{"formula": "MnCl2(10-14)", "case": "reaction Mn(CH3CN)* + 2 Cl* → Mn vacancy + MnCl2(CH3CN)(g) at a top Mn atom (originally bonded to 5 Cl), 1.58 nm² cell", "xc": "r2SCAN+rVV10", "remark": "not checked against measurements", "desorption energy of the etch product [eV]": 2.80}
{"formula": "α-AlF3(01-12) at its fivefold site", "case": "reaction Al(CF3COO)* + 2 F* → Al vacancy + AlF2(CF3COO)(g) at a top Al atom (originally bonded to 5 F), 1.92 nm² cell", "xc": "rev-vdW-DF2//r2SCAN+rVV10", "remark": "not checked against measurements", "desorption energy of the etch product [eV]": 5.51}
{"formula": "ZnF2(110) surface", "case": "reaction Zn(OH)* + F* → Zn vacancy + ZnF(OH)(g) at a top Zn atom (originally bonded to 5 F), surface area of 1.65 nm² per cell", "xc": "r2SCAN+rVV10", "remark": "not checked against measurements", "desorption energy of the etch product [eV]": 4.27}
{"formula": "glassy HfOF2", "case": "reaction HfH4* → Hf vacancy + HfH4(g) at a top Hf atom (originally bonded to 6 F), surface area of 1.39 nm² per cell", "xc": "RPBE//r2SCAN+rVV10", "remark": "not checked against measurements; one site of one small amorphous model", "desorption energy of the etch product [eV]": 2.80}
{"formula": "ScF3(100) at its fivefold site", "case": "reaction Sc(SCH3)* + 2 F* → Sc vacancy + ScF2(SCH3)(g) at a top Sc atom (originally bonded to 5 F), 1.62 nm² cell", "xc": "RPBE//r2SCAN+rVV10", "remark": "not checked against measurements; includes a rearrangement of the surface; the vacancy's form may be peculiar to r2SCAN+rVV10", "desorption energy of the etch product [eV]": 4.60}
{"formula": "GaF3(01-12) slab at its fivefold-coordinated site", "case": "reaction Ga(OiPr)* + 2 F* → Ga vacancy + GaF2(OiPr)(g) at a top Ga atom (originally bonded to 5 F), surface area of 2.01 nm² per cell", "xc": "r2SCAN+rVV10", "remark": "not checked against measurements", "desorption energy of the etch product [eV]": 5.18}
{"formula": "HfF4(100) surface", "case": "reaction Hf(OiPr)3* + F* → Hf vacancy + HfF(OiPr)3(g) at a top Hf atom (originally bonded to 6 F), surface area of 1.52 nm² per cell", "xc": "rev-vdW-DF2//r2SCAN+rVV10", "remark": "not checked against measurements; a state may be metastable", "desorption energy of the etch product [eV]": 3.10}
{"formula": "α-Al2O3(0001) slab with a fluorinated surface holding 10.2 F per nm²", "case": "reaction Al(OH)* + 2 F* → Al vacancy + AlF2(OH)(g) at a top Al atom (originally bonded to 3 F and 3 O), with surface reconstruction, 1.37 nm² surface cell", "xc": "r2SCAN+rVV10", "remark": "not checked against measurements; the surface has many rebuilt forms, and lower ones may exist", "desorption energy of the etch product [eV]": 5.44}
{"formula": "fluorinated monoclinic ZrO2(-111), with 18.0 F per nm²", "case": "reaction ZrH* + 3 F* → Zr vacancy + ZrHF3(g) at a top Zr atom (originally bonded to 6 F; already out on the surface, 6.4 Å from its lattice site), in a rebuilt form of the surface, 1.33 nm² cell", "xc": "RPBE//r2SCAN+rVV10", "remark": "not checked against measurements; includes a rearrangement of the surface; the surface has many rebuilt forms, and lower ones may exist; the surface is metastable, as it has a lower form", "desorption energy of the etch product [eV]": -0.50}
{"formula": "bare CaO(100) surface", "case": "reaction CaCl2(TMEDA)* + 2 H* (on O) → Ca vacancy holding 2 H + CaCl2(TMEDA)(g) (TMEDA = tetramethylethylenediamine) at a top Ca atom (originally bonded to 5 O), surface area of 1.37 nm² per cell", "xc": "rev-vdW-DF2//r2SCAN+rVV10", "remark": "not checked against measurements; a state may be metastable", "desorption energy of the etch product [eV]": 2.90}
{"formula": "CuCl2(001)", "case": "reaction Cu(SMe2)* + 2 Cl* → Cu vacancy + CuCl2(SMe2)(g) at a top Cu atom (originally bonded to 4 Cl), 1.67 nm² cell", "xc": "HSE06-D3(BJ)//r2SCAN+rVV10", "remark": "not checked against measurements; a lower magnetic state may exist; a state may be metastable; its electronic state is in doubt", "desorption energy of the etch product [eV]": 2.52}
{"formula": "FeCl2(10-14) surface", "case": "reaction FeI2* → Fe vacancy + FeI2(g) at a top Fe atom (originally bonded to 5 Cl), surface area of 1.50 nm² per cell", "xc": "RPBE//r2SCAN+rVV10", "remark": "not checked against measurements; includes a rearrangement of the surface; its electronic state is in doubt; the vacancy's form may be peculiar to r2SCAN+rVV10", "desorption energy of the etch product [eV]": 0.03}
{"formula": "CoCl2(10-14) with an extra CoCl2 formula unit", "case": "reaction Co(hfac)2* → Co(hfac)2(g) at the added Co atom (originally bonded to 4 Cl), surface area of 1.49 nm² per cell", "xc": "r2SCAN+rVV10", "remark": "not checked against measurements; another spin state is close in energy", "desorption energy of the etch product [eV]": 1.34}
{"formula": "(111) face of β-PbF2", "case": "reaction Pb(CH3)2* → Pb vacancy + Pb(CH3)2(g) at a top Pb atom (originally bonded to 7 F), surface area of 1.35 nm² per cell", "xc": "r2SCAN+rVV10", "remark": "not checked against measurements; may include a rearrangement of the surface; the vacancy's form may be peculiar to r2SCAN+rVV10", "desorption energy of the etch product [eV]": 0.97}
{"formula": "fluorinated anatase TiO2(101), with 10.3 F per nm²", "case": "reaction Ti(Me2amd)3* + F* → Ti vacancy + TiF(Me2amd)3(g) (Me2amd = N,N'-dimethylacetamidinate) at a top Ti atom (originally bonded to 4 O and 2 F), surface area of 1.16 nm² per cell", "xc": "r2SCAN+rVV10", "remark": "not checked against measurements; a state may be metastable; crowded by its periodic images", "desorption energy of the etch product [eV]": 3.16}
{"formula": "chlorine-terminated m-HfO2(-111) with a Cl surface density of 9.2 nm⁻²", "case": "reaction Hf(tfac)4* → Hf vacancy + Hf(tfac)4(g) (tfac = trifluoroacetylacetonate) at a top Hf atom (originally bonded to 4 O and 3 Cl), surface area of 1.31 nm² per cell", "xc": "HSE06-D3(BJ)//r2SCAN+rVV10", "remark": "not checked against measurements; crowded by its periodic images; includes the strain of a crowded layer; may include a rearrangement of the surface", "desorption energy of the etch product [eV]": 1.75}
{"formula": "AgCl(100) surface", "case": "reaction Ag(CO)* + Cl* → Ag vacancy + AgCl(CO)(g) at a top Ag atom (originally bonded to 4 Cl), surface area of 1.81 nm² per cell", "xc": "ωB97M-V//r2SCAN+rVV10", "remark": "not checked against measurements; the whole slab distorted, so it may not be the real surface", "desorption energy of the etch product [eV]": 2.46}
{"formula": "HfF4(100) with an extra HfF4 formula unit", "case": "reaction Hf(NMe2)* + 3 F* → HfF3(NMe2)(g) at the added Hf atom (originally bonded to 6 F), surface area of 1.52 nm² per cell", "xc": "ωB97M-V//r2SCAN+rVV10", "remark": "not checked against measurements", "desorption energy of the etch product [eV]": 2.48}
{"formula": "SnF4(001)", "case": "reaction Sn(dmae)* + 3 F* → Sn vacancy + SnF3(dmae)(g) (dmae = 2-dimethylaminoethoxide) at a top Sn atom (originally bonded to 6 F), 1.65 nm² cell", "xc": "ωB97M-V//r2SCAN+rVV10", "remark": "not checked against measurements", "desorption energy of the etch product [eV]": 4.93}
{"formula": "InF3(01-12) surface", "case": "reaction In(OH)3* → In vacancy + In(OH)3(g) at a top In atom (originally bonded to 6 F), surface area of 1.17 nm² per cell", "xc": "HSE06-D3(BJ)//r2SCAN+rVV10", "remark": "not checked against measurements", "desorption energy of the etch product [eV]": 5.42}
{"formula": "fluorinated Y2O3(111) surface of the bixbyite phase at a F coverage of 3.1 nm⁻²", "case": "reaction Y(NMe2)3* → Y vacancy + Y(NMe2)3(g) at a top Y atom (originally bonded to 3 O and 3 F), surface area of 1.94 nm² per cell", "xc": "RPBE//r2SCAN+rVV10", "remark": "not checked against measurements; a state may be metastable", "desorption energy of the etch product [eV]": 2.19}
{"formula": "pristine bixbyite Sc2O3(111) surface", "case": "reaction Sc(Me2amd)3* + 3 H* (on O) → Sc vacancy holding 3 H + Sc(Me2amd)3(g) (Me2amd = N,N'-dimethylacetamidinate) at a top Sc atom (originally bonded to 5 O), surface area of 1.67 nm² per cell", "xc": "ωB97M-V//r2SCAN+rVV10", "remark": "not checked against measurements; a state may be metastable", "desorption energy of the etch product [eV]": 3.52}
{"formula": "δ-ZnCl2(100)", "case": "reaction Zn(PEt3)* + 2 Cl* → Zn vacancy + ZnCl2(PEt3)(g) at a top Zn atom (originally bonded to 4 Cl), 1.82 nm² cell", "xc": "rev-vdW-DF2//r2SCAN+rVV10", "remark": "not checked against measurements", "desorption energy of the etch product [eV]": 2.30}
{"formula": "SrF2(111) surface", "case": "reaction Sr(CH3COO)* + F* → Sr vacancy + SrF(CH3COO)(g) at a top Sr atom (originally bonded to 7 F), surface area of 1.29 nm² per cell", "xc": "rev-vdW-DF2//r2SCAN+rVV10", "remark": "not checked against measurements", "desorption energy of the etch product [eV]": 5.66}
{"formula": "NiCl2(10-14) with an extra NiCl2 formula unit", "case": "reaction Ni(en)* + 2 Cl* → NiCl2(en)(g) (en = ethylenediamine) at the added Ni atom (originally bonded to 4 Cl), surface area of 1.44 nm² per cell", "xc": "ωB97M-V//r2SCAN+rVV10", "remark": "not checked against measurements", "desorption energy of the etch product [eV]": 2.09}
{"formula": "NiF2(110) surface", "case": "reaction NiBr* + F* → Ni vacancy + NiFBr(g) at a top Ni atom (originally bonded to 5 F), surface area of 1.20 nm² per cell", "xc": "RPBE//r2SCAN+rVV10", "remark": "not checked against measurements; a state may be metastable", "desorption energy of the etch product [eV]": 1.83}
{"formula": "fluorinated bixbyite In2O3(111), with 3.4 F per nm²", "case": "reaction In(NH2)2* + F* → In vacancy + InF(NH2)2(g) at a top In atom (originally bonded to 3 O and 3 F), 1.78 nm² cell", "xc": "rev-vdW-DF2//r2SCAN+rVV10", "remark": "not checked against measurements", "desorption energy of the etch product [eV]": 5.07}
{"formula": "fluorinated rutile SnO2(110) (9.3 F/nm²)", "case": "reaction Sn(OiPr)2* + 2 F* → Sn vacancy + SnF2(OiPr)2(g) at a top Sn atom (originally bonded to 5 O and 1 F), surface area of 1.29 nm² per cell", "xc": "HSE06-D3(BJ)//r2SCAN+rVV10", "remark": "not checked against measurements; a state may be metastable; sensitive to the slab's thickness", "desorption energy of the etch product [eV]": 3.64}
{"formula": "Ni(111) with an adatom", "case": "reaction Ni(CO)4* → Ni(CO)4(g) at the added Ni atom (originally bonded to 3 Ni), surface area of 1.30 nm² per cell", "xc": "RPBE//r2SCAN+rVV10", "remark": "not checked against measurements; a state may be metastable", "desorption energy of the etch product [eV]": 0.96}
{"formula": "YF3(010) surface", "case": "reaction Y(OCH3)2* + F* → Y vacancy + YF(OCH3)2(g) at a top Y atom (originally bonded to 8 F), surface area of 1.66 nm² per cell", "xc": "HSE06-D3(BJ)//r2SCAN+rVV10", "remark": "not checked against measurements", "desorption energy of the etch product [eV]": 6.11}
{"formula": "CaF2(111) surface", "case": "reaction Ca(CO)* + 2 F* → Ca vacancy + CaF2(CO)(g) at a top Ca atom (originally bonded to 7 F), surface area of 1.52 nm² per cell", "xc": "ωB97M-V//r2SCAN+rVV10", "remark": "not checked against measurements", "desorption energy of the etch product [eV]": 6.56}
{"formula": "β-Ga2O3 (010), clean surface", "case": "reaction GaCl3(en)* + 3 H* (on O) → Ga vacancy holding 3 H + GaCl3(en)(g) (en = ethylenediamine) at a top Ga atom (originally bonded to 3 O), surface area of 1.37 nm² per cell", "xc": "r2SCAN+rVV10", "remark": "not checked against measurements; a state may be metastable; the surface is metastable, as it has a lower form", "desorption energy of the etch product [eV]": 4.14}